Q: What does r2SCAN give for the niobium vanadium oxide NbVO<sub>5</sub> (P4<sub>2</sub>/m, No. 84)?
A: The shear modulus is 39 GPa and the elastic modulus (E) is 97 GPa.

Q: What does r2SCAN give for CrRhAs (P-62m)?
A: The shear modulus is 67 GPa and the elastic modulus (E) is 177 GPa.

Task: estimate the r2SCAN+U result for Fe1 Mg1 Ni1 O6 Ru1 (R3, No. 146).
Answer: shear modulus 87 GPa and elastic modulus (E) 226 GPa

Q: What does r2SCAN give for the yttrium zirconium nickel silicide YZrNi<sub>2</sub>Si<sub>2</sub> (P-6m2, No. 187)?
A: The shear modulus is 80 GPa and the elastic modulus (E) is 201 GPa.

Task: estimate the r2SCAN result for Na2RuF6 (P42/mnm).
Answer: shear modulus 17 GPa and elastic modulus (E) 44 GPa

Q: What does r2SCAN give for S3 Se3 Tm1 Y3 (I2<sub>1</sub>3, No. 199)?
A: The shear modulus is 26 GPa and the elastic modulus (E) is 69 GPa.

Task: estimate the r2SCAN+U result for the magnesium tungsten oxide Mg<sub>4</sub>W<sub>2</sub>O<sub>9</sub> (C2/c, No. 15).
Answer: shear modulus 77 GPa and elastic modulus (E) 198 GPa

Task: estimate the r2SCAN result for CoPd17Si9 (Amm2).
Answer: shear modulus 55 GPa and elastic modulus (E) 151 GPa

Q: What does r2SCAN give for ordered Ga<sub>0.5</sub>Al<sub>0.5</sub>TaO<sub>4</sub> (I-4, No. 82)?
A: The shear modulus is 86.8 GPa and the elastic modulus (E) is 234 GPa.

Q: What does r2SCAN give for Pb2 Po1 S1 (P6<sub>3</sub>/mmc, No. 194)?
A: The shear modulus is 21 GPa and the elastic modulus (E) is 55 GPa.

Task: estimate the r2SCAN+rVV10 result for Al1 As1 F6 (R-3, No. 148).
Answer: shear modulus 38 GPa and elastic modulus (E) 86 GPa

Task: estimate the r2SCAN+rVV10 result for ordered CrSeI<sub>0.5</sub>Br<sub>0.5</sub> (Pmm2, No. 25).
Answer: shear modulus 22 GPa and elastic modulus (E) 53 GPa

Task: estimate the r2SCAN+U result for Magnéli phase trivanadium pentoxide (P2/c, No. 13).
Answer: shear modulus 94 GPa and elastic modulus (E) 245 GPa

Q: What does PBEsol give for NbMn<sub>4</sub>Al<sub>8</sub> intermetallic (I4/mmm, No. 139)?
A: The shear modulus is 98 GPa and the elastic modulus (E) is 243 GPa.

Task: estimate the r2SCAN+U result for Co3TaO6 (R3).
Answer: shear modulus 70 GPa and elastic modulus (E) 185 GPa

In experiments on AlAs (F-43m), the shear modulus is 44 GPa and the Young's modulus is 116 GPa.
Task: estimate the r2SCAN result for WZ aluminum arsenide.
Answer: shear modulus 44 GPa and elastic modulus (E) 110 GPa